Computed values

Q: What does DFT-r2SCAN give for Y4IrGa3 in Pmm2?
A: The elastic stiffness C11 is 99.7 GPa, the elastic stiffness C12 is 65.3 GPa, the elastic stiffness C13 is 63.6 GPa, the elastic stiffness C22 is 118 GPa, the elastic stiffness C23 is 55.0 GPa and the elastic stiffness C33 is 126 GPa.

Task: estimate the r²SCAN+U result for LuNi2O4 in Fd-3m.
Answer: mean net atomic charge of Lu from Bader analysis 2.10 e, mean net atomic charge of Ni from Bader analysis 1.39 e and mean net atomic charge of O from Bader analysis -1.22 e

Q: What does r²SCAN+U give for Sr5Ca3Mn6Fe2O24 in Pm?
A: The heat of formation is -2.4 eV atom⁻¹.

Task: estimate the DFT-r2SCAN result for MgPd3H in Pm-3m.
Answer: bare conduction-electron plasma energy E_p 5.30 eV, lowest plasmon energy 16.99 eV, solar absorptance of an opaque sample 43 %, visible transmittance T_vis at a film thickness of 10 nm 24 % and average interband ε₂ between 800 and 2500 nm 14